Computed values

Crystal  Space group  Case  Functional  Remark  Result
trigonal GaAlNAs  P3m1  C_N, x_C = 11.1%  PBEsol  -  a-axis lattice constant 3.540 Å; lattice parameter c 6.051 Å; mean dopant-site bond length (CN = 4) 2.034 Å; relative change in mean atomic volume -0.426 %
monoclinic ordered Sn0.125Si0.875C  Cm  Sb_Si (site 5 of 7), 1 out of 14  r2SCAN  -  a-axis lattice constant 21.41 Å; b-axis lattice constant 3.175 Å; lattice parameter c 5.499 Å; mean dopant-site bond length (CN = 4) 2.092 Å; relative change in mean atomic volume 2.947 %
orthorhombic PdAu2In3  Cmmm  -  PBEsol  -  a-axis lattice constant 9.492 Å; b-axis lattice constant 14.54 Å; lattice parameter c 3.659 Å
rhombohedral InBP2  R3m  -  LDA  -  a-axis lattice constant 3.598 Å; lattice parameter c 18.66 Å; crystallographic density D_x 4.467 g/cm3; mean nearest-neighbour distance 2.103 Å; minimum distance between any two atoms 1.922 Å
tetragonal SnS2  I-42d  -  PBE  -  a-axis lattice constant 6.139 Å; lattice parameter c 9.852 Å
monoclinic ordered Hf0.5Zr0.5O2  Pc  -  PBEsol  -  a-axis lattice constant 5.053 Å; b-axis lattice constant 5.032 Å; lattice parameter c 5.238 Å; crystallographic density D_x 8.321 g/cm3; mean nearest-neighbour distance 2.064 Å; lattice parameter β (conventional cell) 90.20 °
trigonal ordered GaTe0.25Se0.5S0.25  P3m1  -  PBE+D3(BJ)  -  a-axis lattice constant 3.818 Å; lattice parameter c 15.98 Å
CuRu3  Pm-3m  -  PBEsol  -  a-axis lattice constant 3.733 Å; crystallographic density D_x 11.70 g/cm3; mean nearest-neighbour distance 2.640 Å; minimum distance between any two atoms 2.640 Å
monoclinic TiMo3Te8  Pm  Bi_Te (site 3 of 8), x_Bi = 12.5%  r2SCAN+D3(BJ)  -  a-axis lattice constant 6.424 Å; b-axis lattice constant 3.472 Å; lattice parameter c 13.72 Å; mean dopant-site bond length (CN = 3) 2.913 Å; relative change in mean atomic volume 0.789 %
hexagonal ordered W0.5Mo0.5Se2  P-6m2  In_Mo, 1 out of 4  PBE+D3(BJ)  -  a-axis lattice constant 3.328 Å; lattice parameter c 12.76 Å; mean dopant-site bond length (CN = 6) 2.690 Å; relative change in mean atomic volume 2.984 %
monoclinic ordered LuTa0.5Nb0.5O4  P2  N_O (site 2 of 4), 1 out of 16  PBE  -  a-axis lattice constant 5.060 Å; b-axis lattice constant 5.470 Å; lattice parameter c 5.338 Å; average nearest-neighbor distance at the doped site 2.003 Å; relative change in mean atomic volume 0.038 %
HfTiSi2O8  P1  -  PBE  doubtful  a-axis lattice constant 5.303 Å